{"formula": "polar orthorhombic HfO2 (space group Pca2_1) with 3.12% of the cations replaced by Ta and 1.56% of the anions replaced by N", "case": "0 GPa, one Hf31TaO63N quasirandom supercell, spatially uniform +P to −P switching, cross-plane oxygen motion through Pbcm", "xc": "DFT-PBEsol", "remark": "the same calculation in r2SCAN+rVV10 missed its lab check; real films switch at far lower fields", "intrinsic coercive field from max. dE/dP along the path, forward switching [MV/cm]": 20.8, "E_c,int from the path's maximum slope, backward direction [MV/cm]": 20.7}
{"formula": "Zn/Hf co-substituted wurtzite AlN with cation-site fractions of 12.5% Zn and 12.5% Hf", "case": "0 GPa, one Al36Zn6Hf6N48 quasirandom supercell, spatially uniform +P to −P switching through P6_3/mmc", "xc": "r2SCAN+rVV10", "remark": "this method missed its lab check; real films switch at far lower fields", "intrinsic coercive field from max. dE/dP along the path, forward switching [MV/cm]": 21.1, "E_c,int from the path's maximum slope, backward direction [MV/cm]": 21.6}
{"formula": "polar orthorhombic Hf0.5Zr0.5O2 (space group 29) with cation-site Sc at 6.25% and compensating O vacancies on 1.56% of the O sublattice", "case": "(111)-oriented film at 0% epitaxial strain, biaxial, one Hf15Zr15Sc2O63 special quasirandom structure, uniform switching through the Pbcm phase, oxygen ions passing through the cation planes", "xc": "DFT (LDA)", "remark": "the same calculation in r2SCAN+rVV10 missed its lab check; real films switch at far lower fields", "intrinsic coercive field from max. dE/dP along the path, forward switching [MV/cm]": 18.3, "E_c,int from the path's maximum slope, backward direction [MV/cm]": 17.8}
{"formula": "polar orthorhombic ZrO2 (space group 29) with cation-site Mg at 3.12% and compensating O vacancies on 1.56% of the O sublattice", "case": "(111)-oriented film at -2% epitaxial strain, biaxial, one Zr31MgO63 special quasirandom structure, uniform switching through the Pbcm phase, oxygen ions passing through the cation planes", "xc": "r2SCAN+rVV10", "remark": "this method missed its lab check; real films switch at far lower fields", "intrinsic coercive field from max. dE/dP along the path, forward switching [MV/cm]": 12.7, "E_c,int from the path's maximum slope, backward direction [MV/cm]": 13.1}
{"formula": "polar orthorhombic ZrO2 (space group 29) with cation-site Gd at 6.25% and compensating O vacancies on 1.56% of the O sublattice", "case": "(001) film with ε_xx = ε_yy = +2% in the film plane, one Zr30Gd2O63 SQS supercell, homogeneous reversal, former spacer layers carrying the polarization afterwards and former polar layers acting as spacers", "xc": "r2SCAN+rVV10", "remark": "this method missed its lab check; the path passes a structure below both polar states; real films switch at far lower fields", "intrinsic coercive field from max. dE/dP along the path, forward switching [MV/cm]": 19.3, "E_c,int from the path's maximum slope, backward direction [MV/cm]": 18.7}
{"formula": "polar orthorhombic Hf0.5Zr0.5O2 with Ge substituting for 6.25% of the cations", "case": "(001) film with ε_xx = ε_yy = +1% in the film plane, one Hf15Zr15Ge2O64 SQS supercell, homogeneous reversal, former spacer layers carrying the polarization afterwards and former polar layers acting as spacers", "xc": "DFT (r2SCAN)", "remark": "the same calculation in r2SCAN+rVV10 missed its lab check; real films switch at far lower fields", "intrinsic coercive field from max. dE/dP along the path, forward switching [MV/cm]": 19.9, "E_c,int from the path's maximum slope, backward direction [MV/cm]": 21.3}
{"formula": "ytterbium-doped wurtzite AlN (33.3% of cation sites)", "case": "0 GPa, one Al32Yb16N48 quasirandom supercell, spatially uniform +P to −P switching through P6_3/mmc", "xc": "r2SCAN+rVV10", "remark": "this method missed its lab check; real films switch at far lower fields", "intrinsic coercive field from max. dE/dP along the path, forward switching [MV/cm]": 20.3, "E_c,int from the path's maximum slope, backward direction [MV/cm]": 20.4}
{"formula": "Hf0.5Zr0.5O2, polar orthorhombic phase (Pca21)", "case": "(111)-oriented film at +3% epitaxial strain, biaxial, one Hf16Zr16O64 special quasirandom structure, uniform switching through the Pbcm phase, oxygen ions passing through the cation planes", "xc": "DFT (r2SCAN)", "remark": "the same calculation in r2SCAN+rVV10 missed its lab check; real films switch at far lower fields", "intrinsic coercive field from max. dE/dP along the path, forward switching [MV/cm]": 16.9, "E_c,int from the path's maximum slope, backward direction [MV/cm]": 17.0}
{"formula": "polar orthorhombic Hf0.5Zr0.5O2 (space group 29) with cation-site Ga at 6.25% and compensating O vacancies on 1.56% of the O sublattice", "case": "(001)-oriented film at -2% epitaxial strain, biaxial, one Hf15Zr15Ga2O63 special quasirandom structure, uniform switching through the Pbcm phase, oxygen ions passing through the cation planes", "xc": "DFT (r2SCAN)", "remark": "the same calculation in r2SCAN+rVV10 missed its lab check; real films switch at far lower fields", "intrinsic coercive field from max. dE/dP along the path, forward switching [MV/cm]": 15.5, "E_c,int from the path's maximum slope, backward direction [MV/cm]": 13.8}
{"formula": "polar orthorhombic ZrO2 (space group 29) with cation-site Sr at 3.12% and compensating O vacancies on 1.56% of the O sublattice", "case": "(001)-oriented film at -3% epitaxial strain, biaxial, one Zr31SrO63 special quasirandom structure, uniform switching through the Pbcm phase, oxygen ions passing through the cation planes", "xc": "DFT-PBEsol", "remark": "the same calculation in r2SCAN+rVV10 missed its lab check; real films switch at far lower fields", "intrinsic coercive field from max. dE/dP along the path, forward switching [MV/cm]": 15.3, "E_c,int from the path's maximum slope, backward direction [MV/cm]": 17.8}
{"formula": "polar orthorhombic HfO2 (space group 29) with cation-site Ca at 3.12% and compensating O vacancies on 1.56% of the O sublattice", "case": "(001)-oriented film at +3% epitaxial strain, biaxial, one Hf31CaO63 special quasirandom structure, uniform switching through the Pbcm phase, oxygen ions passing through the cation planes", "xc": "r2SCAN+rVV10", "remark": "this method missed its lab check; real films switch at far lower fields", "intrinsic coercive field from max. dE/dP along the path, forward switching [MV/cm]": 17.1, "E_c,int from the path's maximum slope, backward direction [MV/cm]": 17.0}
{"formula": "polar orthorhombic HfO2 (space group Pca2_1) with 6.25% of the cations replaced by V and 3.12% of the anions replaced by N", "case": "fully relaxed at zero stress, one Hf30V2O62N2 special quasirandom structure, uniform switching path that exchanges the polar and spacer layers", "xc": "DFT-PBEsol", "remark": "the same calculation in r2SCAN+rVV10 missed its lab check; real films switch at far lower fields", "intrinsic coercive field from max. dE/dP along the path, forward switching [MV/cm]": 10.9, "E_c,int from the path's maximum slope, backward direction [MV/cm]": 9.8}
{"formula": "polar orthorhombic Hf0.5Zr0.5O2 (space group 29) with cation-site Cr at 6.25% and compensating O vacancies on 1.56% of the O sublattice", "case": "fully relaxed at zero stress, one Hf15Zr15Cr2O63 special quasirandom structure, uniform switching path that exchanges the polar and spacer layers", "xc": "DFT-PBEsol", "remark": "the same calculation in r2SCAN+rVV10 missed its lab check; another path to the same state is lower; real films switch at far lower fields", "intrinsic coercive field from max. dE/dP along the path, forward switching [MV/cm]": 14.5, "E_c,int from the path's maximum slope, backward direction [MV/cm]": 9.3}
{"formula": "polar orthorhombic HfO2 (space group 29) with cation-site Cd at 6.25% and compensating O vacancies on 3.12% of the O sublattice", "case": "fully relaxed at zero stress, one Hf30Cd2O62 special quasirandom structure, uniform switching path that exchanges the polar and spacer layers", "xc": "DFT-PBEsol", "remark": "the same calculation in r2SCAN+rVV10 missed its lab check; real films switch at far lower fields", "intrinsic coercive field from max. dE/dP along the path, forward switching [MV/cm]": 13.5, "E_c,int from the path's maximum slope, backward direction [MV/cm]": 8.0}
{"formula": "polar orthorhombic ZrO2 with Ce substituting for 6.25% of the cations", "case": "(111)-oriented film at -2% epitaxial strain, biaxial, one Zr30Ce2O64 special quasirandom structure, uniform switching through the Pbcm phase, oxygen ions passing through the cation planes", "xc": "DFT-PBEsol", "remark": "the same calculation in r2SCAN+rVV10 missed its lab check; real films switch at far lower fields", "intrinsic coercive field from max. dE/dP along the path, forward switching [MV/cm]": 14.7, "E_c,int from the path's maximum slope, backward direction [MV/cm]": 13.9}
{"formula": "B-doped wurtzite AlN with B on 8.33% of cation sites, confined to alternate (0001) planes", "case": "no applied stress, Al44B4N48 supercell, polarization reversed uniformly by way of the layered hexagonal phase", "xc": "DFT-PBEsol", "remark": "the same calculation in r2SCAN+rVV10 missed its lab check; real films switch at far lower fields", "intrinsic coercive field from max. dE/dP along the path, forward switching [MV/cm]": 30.0, "E_c,int from the path's maximum slope, backward direction [MV/cm]": 30.0}